First-principles data

monoclinic HfO2 (space group P21/c), Br on O's site, on the 4e site with 3 Hf + 1 O neighbours at a mean 2.19 Å
functional: DD-RSH-CAM
nearest-neighbour distance dNN of Br (neighbour: O), charge +3: 1.96 Å
displacement of Br from the lattice site in charge state +3: 1.58 Å

B-Ta2O5 (space group C2/c), Br on O's site, on the 4e site with 2 Ta neighbours at a mean 1.91 Å
functional: r2SCAN
nearest-neighbour distance dNN of Br (neighbour: O), charge +7: 1.77 Å
displacement of Br from the lattice site in charge state +7: 2.10 Å